Computed values

Compound, System, Functional, Remark, Shortest bond length between an O atom of the adsorbate and an Al atom of the surface [Å], Shortest H···acceptor distance in an O-H···O hydrogen bond from the adsorbate [Å], Largest-magnitude change in C-C bond length on adsorption (signed) [Å], Largest O-H bond length change upon adsorption [Å], Largest C-O bond length change upon adsorption [Å]
"acetylacetone (enol) adsorbed on hydroxylated α-Al2O3(0001), with 5.1 terminal OH and 5.1 bridging OH per nm²", "coverage 0.73 per nm², intact", r²SCAN+rVV10, a bond of the surface opens, 1.85, 1.44, -0.016, 0.013, 0.011